First-principles data

amorphous InGaO_x (In/Ga = 1/5), Ga atom (bonded to 5 O at 1.86 to 2.10 Å), no defects, quench #5; LAK on r2SCAN geometries (remark: such values missed their lab check; a learned potential made the glass); C_Q(⁷¹Ga): -13.1 MHz
Re(0001) with 1.0 Cl per nm² on its terrace, etch step *ReO3 + *Cl → ReO3Cl(g) (the Re is an adatom, and takes Cl from the terrace), 1.05 nm² cell; RPBE//r2SCAN+rVV10 (remark: not checked against measurements); ΔE_rxn including desorption of the products: 2.18 eV; E_rxn to the adsorbed product (lowest-energy configuration found): 1.07 eV; energy to desorb the gaseous product from its lowest-energy adsorbed form found: 1.11 eV
4H-SiC, S atom occupying a Si lattice site, 4H polytype, charge 0, Cs symmetry, atom: the defect's S, with 3 C as neighbours; r2SCAN; on-site force constant along the stiffest axis (all other atoms fixed): 24.0 eV/Å²; middle eigenvalue of the on-site force-constant matrix with all other atoms held fixed: 23.9 eV/Å²; on-site force constant along the softest direction (all other atoms fixed): 11.5 eV/Å²
tetragonal TaTiN2 (space group I41/amd), F interstitial defect, another low-energy site, F coordinated by 2 Ti, 1 Ta and 4 N, host N displaced off its lattice sites, 0.78 Å from the nearest ideal N site; PBEsol on rescaled r2SCAN geometries (remark: not checked against measurements; the real crystal is probably full of vacancies, unlike this ideal one); E − E_min(r2SCAN), E_min at the site with F next to 1 Ti, 2 Ta, 4 N and host N displaced off the lattice sites, without ZPE: -0.06 eV